First-principles data

Crystal; System; Method; Remark; Standard reduction potential on the SHE scale [V]
single-electron reduction [Cu(HO2)(H2O2)(O2)(H2O)] → [Cu(HO2)3(H2O)]⁻ in aqueous solution; ligand, in any protonation state: peroxide; PBE0-D3(BJ)/SMD//B3LYP-D4 with no outer waters and a literature proton hydration energy; "the same calculation in ωB97M-V/SMD missed its lab check; the method's mean absolute error on like measurements is 0.38 V; a ligand is largely a radical, so the oxidation state is only formal"; 0.33
single-electron reduction of the [Cu(NH3)2(H2O)4]³⁺ complex to [Cu(NH3)2(H2O)4]²⁺ in water; -; r2SCAN-D4/SMD//B3LYP-D4 with no outer waters and a literature proton hydration energy; "the same calculation in ωB97M-V/SMD missed its lab check; the method's mean absolute error on like measurements is 0.26 V"; 2.32
aqueous half-reaction [TiOCl(H2O)4]⁺ + e⁻ ⇌ [TiCl(OH)2(H2O)3]; -; LC-ωPBE-D3(BJ)/SMD//B3LYP-D4 with no outer waters and a literature proton hydration energy; "the same calculation in ωB97M-V/SMD missed its lab check; the method's mean absolute error on like measurements is 0.44 V"; -0.12
aqueous [Ce(SO4)(H2O)7]²⁺/⁺ couple; ligand, in any protonation state: sulfate; ωB97M-V/C-PCM//B3LYP-D4 with no outer waters and a literature proton hydration energy; the same calculation in ωB97M-V/SMD missed its lab check; 2.48